DFT results

| Compound | Space group | Theory | Remark | Result |
|---|---|---|---|---|
| trigonal Cu<sub>2</sub>TaAl | P3m1, #156 | r²SCAN | - | magnetic moment 0.1 μ_B/atom |
| NiPtGeO5 | P-1 | r2SCAN+U | - | calculated density 8.14 g/cc; energy relative to competing phases 51 meV atom⁻¹ |
| triclinic ZrMoGa<sub>3</sub> | P-1, #2 | r²SCAN | - | V/N 17 Å³ per atom |
| hexagonal lithium astatide (LiAt) | P6<sub>3</sub>/mmc, #194 | r2SCAN+rVV10 | - | shear modulus G 11 GPa; elastic modulus 29 GPa |
| CoIr | P4/mmm | r²SCAN | - | shear modulus G 146 GPa; elastic modulus 368 GPa |
| Si4ON5H | Cm | r2SCAN+rVV10 | - | calculated density 2.79 g/cc; energy relative to competing phases 4 meV atom⁻¹; atomisation energy per atom 5.87 eV atom⁻¹ |
| ScW2Ge | C2/m | r²SCAN | - | V/N 18 Å³ per atom |
| tetragonal CuZnCoFeS<sub>4</sub> | P-4m2, #115 | r2SCAN+rVV10 | - | ΔH<sub>f</sub> -0.4 eV atom⁻¹ |
| monoclinic CmPS<sub>3</sub> | P2<sub>1</sub>/m, #11 | HSE06+D3 | the magnetic order is undecided | highest magnetic moment on any atom 6.77 μ_B; J<sub>s</sub> 0.85 T; lowest energy among non-FM spin configurations, referenced to FM 0.0 meV per magnetic atom |
| Nd2InGe2 | P4/mbm | r²SCAN | - | calculated density 7.34 g/cc; energy relative to competing phases -24 meV atom⁻¹; electronic DOS g(E<sub>F</sub>) 0.41 per eV per atom |
| orthorhombic Y<sub>2</sub>Ga<sub>3</sub> | Immm, #71 | r²SCAN | - | shear modulus G 48 GPa; elastic modulus 118 GPa |
| CeCoB4 | Pbam | r²SCAN | - | V/N 10 Å³ per atom |
| orthorhombic ScGeSeF<sub>5</sub> | Imma, #74 | r2SCAN+rVV10 | - | shear modulus G 34 GPa; elastic modulus 83 GPa |
| cubic Na<sub>2</sub>WS<sub>4</sub> | Fd-3m, #227 | HSE | - | computed band gap 2.6 eV |
| orthorhombic Cd<sub>2</sub>BeO<sub>3</sub> | Pca2<sub>1</sub>, #29 | r²SCAN | - | ΔH<sub>f</sub> -1.8 eV atom⁻¹ |
| triclinic Sc<sub>2</sub>CrMoN<sub>4</sub> | P1, #1 | r²SCAN | - | V/N 10 Å³ per atom |
| orthorhombic YRhO<sub>3</sub> | Pnma, #62 | G0W0 from r2SCAN | - | offset of the lowest direct bandgap above the fundamental bandgap in one-shot GW before excitonic corrections 0.00 eV |
| orthorhombic Ti<sub>2</sub>MoSn | Cmcm, #63 | r²SCAN | - | magnetic moment 0.0 μ_B/atom |
| orthorhombic MgNiFeSnSe<sub>4</sub> | Pmm2, #25 | HSE06+D3 | - | calculated density 5.46 g/cc |
| monoclinic SrSn<sub>2</sub>Se<sub>5</sub> | C2/m, #12 | r²SCAN | - | ΔH<sub>f</sub> -0.9 eV atom⁻¹ |
| Co2PdAuGe2 | Amm2 | r²SCAN | - | highest magnetic moment on any atom 1.63 μ_B; J<sub>s</sub> 0.00 T; abs((N_↑ − N_↓)/(N_↑ + N_↓)) at E<sub>F</sub> 0.00 %; lowest energy among non-FM spin configurations, referenced to FM -45 meV per magnetic atom |
| orthorhombic PdGeS<sub>3</sub> | Pmma, #51 | rev-vdW-DF2 | - | magnetic moment 0.0 μ_B/atom |
| NbO(SeO3)F | P212121 | r2SCAN+rVV10 | - | V/N 15 Å³ per atom |
| TiTaC | P3m1 | r²SCAN | the magnetic order is undecided | magnetic moment 0.2 μ_B/atom |